Simulation summary

Formula	System	Method	Remark	Result
RuCl₄ adsorbed on Ru(0001) with an H precoverage of 11.8 nm⁻²	1.02 nm² cell	r²SCAN+rVV10//rev-vdW-DF2	the same calculation in rev-vdW-DF2 missed its lab check on clean surfaces; may be bound too weakly, as this method favours another spin	adsorption energy E_ads (negative = bound) -4.45 eV
adsorbed HCOOH on Mo(321) with preadsorbed CH₂CHCH₂ at 2.7 per nm²	1.11 nm² cell	RPBE//rev-vdW-DF2	the same calculation in rev-vdW-DF2 missed its lab check on clean surfaces	adsorption energy E_ads (negative = bound) -0.40 eV; adsorption energy difference from the bare surface (positive if weaker) 0.67 eV